[rev-vdW-DF2] O3 on MeCp-covered Rh(111) (MeCp coverage 1.9 nm⁻²), periodic surface cell of 1.57 square nanometres (remark: an adsorbed state may be short-lived; it may split as it lands): adsorbate net charge from Bader charge analysis = -0.93 e, adsorption-induced work function shift Δφ = 0.26 eV, ω_max of the adsorbate (harmonic) = 753 1/cm
[r²SCAN+rVV10] polar orthorhombic (Pca21) Hf0.25Zr0.75O2 with Sc on 6.25% of the cation sites and compensating vacancies on 1.56% of the O sites, stress-free, one quasi-random Zr23Hf7Sc2O63 cell, uniform polarization reversal with the polar and spacer layers swapping roles: anion switching displacement relative to the cations (mean) = 0.539 Å, path-averaged Z* per anion = -1.96 e
[rev-vdW-DF2] alpha-cristobalite SiO2 (101) surface carrying 4.9 × 10¹⁴ single silanols/cm², band of the O-H stretch of weakly hydrogen-bonded OH bonded to Si (the lower in wavenumber of 2 such; 3 modes per cell) at the reacting site before the step O-SiMe3* + AlCl3 → O-AlCl2* + SiMe3Cl (earlier: SiMe3(NMe2) binds at O-H and loses NMe2 as HNMe2), slab model with a cell area of 1.6 nm² (remark: not checked against measurements): IR band intensity per simulation cell (electric field along the surface normal) = 46 km/mol
[r²SCAN+rVV10] α-In2Se3-type In2S2Se monolayer ordered S-In-S-In-Se upward, fixed-lattice homogeneous reversal starting from fourfold metal below and sixfold above, s the path length over all atoms, polar form whose fourfold metal lies below (remark: not checked against measurements): height of the middle anion above the metals' mean at s = 4.89 Å = -0.39 Å